Simulation summary

With r2SCAN+rVV10//rev-vdW-DF2, we obtain for the ring-opening step cyclo[C(CH3)(NCH3)N(CH3)Si]* -> SiC(CH3)(NCH3)2* on the Ni(111) surface (remark: not checked against measurements; a bond is so stretched that an adsorbate may be little more than its pieces) a reaction energy E_rxn, non-interacting separate adsorbates of 1.19 eV.

Calculations on a Zn atom (bonded to 4 O; 2.76 Å from the defect) at interstitial H (charge -1; as H on metal; nearest metals Ga at 1.6 Å, Zn at 2.2 Å, Zn at 2.8 Å, Ga at 2.9 Å and Ga at 3.0 Å) in Ga-Zn-O in the amorphous phase (Ga:Zn at. ratio 5:1) with LAK on r2SCAN geometries (remark: such values missed their lab check; a learned potential made the glass; usually not the lowest form at this charge) yield a C_Q(⁶⁷Zn) of 21.6 MHz.

With rev-vdW-DF2, we obtain for an ordered monolayer of the carboxylic acid C13H26O2 (R-COOH → RCOO* + H*, R = dodecyl, H* on a surface anion) on unfunctionalized RuO2(110) (coverage 5.1 molecules nm⁻², 2 per surface cell) (remark: this kind of calculation missed its lab check; r2SCAN+rVV10's magnetism here may be an artefact; such tilts were far too large; not every molecule is bonded to the surface; protons moved, so the layer isn't quite the equation's product; without spin, though the layer may be magnetic) an average chain tilt angle with respect to the surface normal of 26.5 deg.

Calculations on interstitial titanium atom at a 90° Shockley partial dislocation in Si [#227] (Burgers vector 1/6⟨112⟩, line along ⟨110⟩, glide plane (111), core structure: glide set, with the single-period reconstruction, one defect per 15.4 Å of line) with r2SCAN meta-GGA (remark: this method missed its lab check; the clean core has a lower form, which was corrected for) yield a defect–dislocation binding energy for q = +1, positive for attraction of 0.36 eV and a defect–dislocation binding energy for q = 0, positive for attraction of 0.61 eV.

With GGA-PBEsol, we obtain for perovskite-type BaTiO3 in which 1 Ba are replaced by Bi and 1 Ba by K, per 8 formula units (zero-stress geometry with Cm symmetry, lowest-energy atomic arrangement found, axes chosen so that a_pc ≤ b_pc ≤ c_pc) (remark: not checked against measurements; functionals give different space groups; includes local shifts around the defects) a site-averaged Ti polar displacement δ_a of 0.007 Å, a b component of the average Ti polar displacement of 0.007 Å and a polar displacement parallel to c averaged over titanium sites of 0.219 Å.

Calculations on P on Al's site in wurtzite AlN [P63mc] (net spin 1 μB at charge +1 and 0 μB at charge 0, in a metastable form at charge +1) with DD-r2SCAN + one-dimensional multiphonon theory with HSE06 coupling (remark: one charge is never the lowest (negative U); such values missed their lab check badly, and real capture can be far faster) yield an electron capture cross section by direct multiphonon emission at 300 K for the defect in charge state +1 of 3.7e-15 cm².

Calculations on one Ca atom on free-standing monolayer 1T-PtSe2 with two Se vacancies, one in each face and as close as they can be with r2SCAN+rVV10 (remark: not checked against measurements; leaving the opening costs more) yield a permeation barrier across the sheet, referenced to the landing site of 1.34 eV.

Calculations on layered hexagonal (held flat) ZnO with S on 4.17% of the anion sites (stress-free, Zn48O46S2 cell) with HSE06 on r2SCAN+rVV10 geometries (remark: not checked against measurements) yield a VBM position with the wurtzite VBM as zero, anion-aligned of 0.17 eV and a conduction-band offset relative to the wurtzite phase, aligned at the anions of 0.03 eV.

Calculations on the encounter complex in the gas-phase protolytic reaction of Ga(OH)2F with H2O yielding Ga(OH)3 and HF (singlet spin state) with r2SCAN-D4//ωB97X-D3(BJ) (remark: not checked against measurements) yield a H(298 K) − ΣH(free reactants, 298 K) of -81.3 kJ mol⁻¹.

With r2SCAN meta-GGA, we obtain for a Be–F defect pair (BeGa–FN) in wurtzite GaN [#186] (charge +1, Cs symmetry, local vibrational mode: the 3rd highest of 5, in a phonon gap) (remark: its lab check passed, but had no case like this) a harmonic frequency of 466 cm-1.

With r2SCAN on HSE06 geometries, we obtain for a N–vacancy defect pair (NO–VO) in tetragonal GeO2 (charge 0, spin 1/2, about C2v symmetry, nucleus: N with 3 Ge at 1.80 to 1.88 Å, part of the defect, 4.37 Å from the atom with the most spin) (remark: this charge is never the stable one; in a test radical the isotropic part was over 25% off the all-electron value) a ¹⁴N isotropic hyperfine coupling constant of 47.6 MHz and an axial part b of the ¹⁴N hyperfine interaction (A∥ = a_iso + 2b) of 3.71 MHz.

With B3LYP-D4/C-PCM with no outer waters, we obtain for aqueous [Hg(CH2N5)(OH)(H2O)] (T-shaped, singlet, ligand bound by 1 ring N; ligand, in any protonation state: 5-aminotetrazolate) a Hg-N(ring) coordination bond length of 2.041 Å, a Hg–O(hydroxo) bond length of 1.996 Å and a Hg–OH2 bond length of 2.815 Å.

Calculations on an O vacancy with added NH near the interface of Al2O3 on Al0.25Ga0.75N(0001) (a-Al2O3/Al0.25Ga0.75N(0001) Ga-face, interface 1, 0.8 Å into the a-Al2O3) with HSE06 hybrid DFT (remark: one site in one model; a metastable level; this method missed its lab check) yield a thermodynamic charge-state transition energy (+2/+1) from the valence band top of Al0.25Ga0.75N of 0.98 eV.

Calculations on an ordered monolayer of the thiol C11H25NS (R-SH → RS* + ½ H2, R = 11-aminoundecyl) on pristine (111) facet of Al (coverage 4.15 molecules nm⁻², 2 per surface cell) with rev-vdW-DF2 (remark: not checked against measurements) yield a work function of the bare surface of 4.23 eV.

Calculations on the band of the rock of CH3 bonded to C (mixed with the twist of CH2 bonded to C and three Mo; the lower in wavenumber of 2 such; one mode per cell) at the reacting site before the step Et* → CH2=CH2* + H* (earlier: Et is adsorbed alone) on bare Mo(110) (1.1 nm² cell) with r2SCAN+rVV10 (remark: such values missed their lab check in r2SCAN+rVV10) yield a harmonic vibrational frequency of 947 cm-1 and a harmonic vibrational frequency upon H-to-D isotopic substitution of 700 cm-1.

With r2SCAN meta-GGA, we obtain for a Zn atom (bonded to 4 O; 3.88 Å from the defect) at an O vacancy holding two H (charge 0; as two H on metals; the missing O was bonded to 3 In and 1 Ga; nearest metals Ga at 1.8 Å, In at 2.3 Å, In at 2.4 Å, In at 2.5 Å and In at 3.6 Å) in amorphous In-Ga-Zn oxide (In:Ga:Zn = 10:1:1) (remark: not checked against measurements; a learned potential made the glass; includes a lasting rearrangement of the glass; with the core hole its sign may differ) an initial-state ΔBE(Zn 1s) vs. the Zn mean in the defect-free film of 0.00 eV and a Zn 1s binding energy shift in the initial-state approximation, relative to the same atom without the defect of -0.34 eV.